Q: What does PET-OMAD-S (machine-learned potential) give for CdCsP (#194)?
A: The volume is 31.8 Å³/atom.

Task: estimate the r2SCAN result for ordered Ba₀.₅Sr₀.₅TaNO₂ (#107).
Answer: volume 13.9 Å³/atom

Task: estimate the PBEsol result for BaIn₂Te₄ (#125).
Answer: volume 36.2 Å³/atom

Task: estimate the HSE12s result for CrTi₅ (#65).
Answer: volume 16.2 Å³/atom

Task: estimate the PBEsol result for ordered K₀.₅Rb₀.₅LiS (#99).
Answer: volume 22.1 Å³/atom

Q: What does r2SCAN give for CdCl₂F₂Rb₂ (#139) (pressure: 6 GPa)?
A: The volume is 20.7 Å³/atom.

Q: What does PBEsol give for Cu₂HgS₂Se₂Sn (#42)?
A: The volume is 22.4 Å³/atom.

Task: estimate the PBEsol result for ordered FrCs₁.₅Rb₀.₅H₃ (#8).
Answer: volume 30.3 Å³/atom

Task: estimate the r2SCAN result for ordered Mg₀.₂₅Zn₀.₇₅Se (#160).
Answer: volume 23.6 Å³/atom

Q: What does r2SCAN+D3(BJ) give for Bi₂NaO₆Sc (#146) (+1.5% (0001) biaxial strain)?
A: The volume is 14.0 Å³/atom.

Q: What does HISS give for Zr2Sn (I4/mcm)?
A: The volume is 22.6 Å³/atom.

Q: What does PET-OMAD-S (machine-learned potential) give for TaTiN2 (Pmc21)?
A: The volume is 12.4 Å³/atom.

Q: What does OFR2 give for ZnNi2Sb (Fm-3m)?
A: The volume is 13.5 Å³/atom.

Task: estimate the MS-PBEl result for ordered AlP₀.₅Sb₀.₅ (#160).
Answer: volume 25.2 Å³/atom

Q: What does LDA give for ordered Ta₀.₅Nb₀.₅Mo (#123)?
A: The volume is 15.9 Å³/atom.

Q: What does HSE06 give for Hg3SSe2 (P31m)?
A: The volume is 28.3 Å³/atom.

Q: What does GFN1-xTB (tight binding) give for AlB₄N₅ (#82) (+4.5% (001) biaxial strain)?
A: The volume is 7.3 Å³/atom.

Task: estimate the LDA result for Ge₂Si (#141).
Answer: volume 21.4 Å³/atom

Task: estimate the PBEsol result for ordered Zn₀.₇₅Cd₀.₂₅S (#38).
Answer: volume 21.6 Å³/atom

Q: What does r2SCAN give for Au₂SrZr (#123)?
A: The volume is 23.5 Å³/atom.

Task: estimate the r2SCAN result for Ba2AgCuP2 (P-6m2).
Answer: volume 24.9 Å³/atom

Q: What does HSE06+D3(BJ) give for P₂Se (#12)?
A: The volume is 21.7 Å³/atom.

Q: What does AM05 give for SbSO (I4/mmm) (+1% uniaxial strain along [110])?
A: The volume is 17.6 Å³/atom.

Q: What does r2SCAN give for Nb2W2CN3 (P3m1)?
A: The volume is 10.6 Å³/atom.